DFT results

* rhombohedral Cl6Li2MnPb in R-3: BEEF-vdW energy of formation -1.56 eV per atom
* Ti3TaW4 in Cmm2: PET-OMAD-S (machine-learned potential) energy of formation -0.01 eV per atom